Computed values

Calculations on C7H9CuNO7P2 [P-1, no. 2] with r2SCAN+rVV10 yield a field gradient Vzz (N) of 1.67 ×10²¹ V/m², a field gradient's asymmetry (N) of 0.55, a quadrupole coupling size (N) of 0.824 MHz, a highest NQR line (N) of 0.731 MHz, a field gradient Vzz (Cu) of -11.8 ×10²¹ V/m² and a field gradient's asymmetry (Cu) of 0.07.
Calculations on Cu5Ag4 [I4/mmm] with r²SCAN yield a reflectance (450 nm) of 68 %, a reflectance (550 nm) of 76 %, a reflectance (633 nm) of 84 % and a reflectance (650 nm) of 86 %.
With r²SCAN, we obtain for AgAu2Bi2 [P4/mbm] a nearest neighbours (Ag–Au) of 2.86 Å and a nearest neighbours (Au–Bi) of 2.94 Å.
Calculations on Y12Cu5Al [Immm, no. 71] with r²SCAN yield an electrons per atom (filled shells, Y 4d) of 2.1, a band centre from the Fermi level (filled shells, Y 4d) of -1.36 eV, an electrons per atom (filled shells, Cu 3d) of 9.7, a band centre from the Fermi level (filled shells, Cu 3d) of -3.39 eV, an electrons per atom (filled shells, Al 3p) of 2.7 and a band centre from the Fermi level (filled shells, Al 3p) of -1.50 eV.
With r2SCAN+rVV10 shifted to the HSE06 gap, we obtain for orthorhombic silicon disulfide [Ibam, no. 72] a refractive index at 589 nm (along a) of 2.06, a refractive index at 589 nm (along b) of 2.06 and a refractive index at 589 nm (along c) of 2.27.
Calculations on CaUMo4O16 [P2/c, no. 13] with r²SCAN yield an electrons per atom (filled shells, U 6d) of 1.6, a band centre from the valence band top (filled shells, U 6d) of -3.43 eV, an electrons per atom (filled shells, U 5f) of 2.5, a band centre from the valence band top (filled shells, U 5f) of -2.00 eV, an electrons per atom (filled shells, Mo 4d) of 3.3 and a band centre from the valence band top (filled shells, Mo 4d) of -3.99 eV.
With r²SCAN, we obtain for BiMgMnO6 [P-1, no. 2] a magnetisation of 0.12 T.
With r2SCAN+rVV10, we obtain for CdSnBi2 [I-42d, no. 122] an interband ε2 (0.5 eV) of 9.2, an interband ε2 (0.75 eV) of 18, an interband ε2 (1 eV) of 27, an interband ε2 (1.25 eV) of 21, an interband ε2 (1.5 eV) of 15 and an interband ε2 (2 eV) of 12.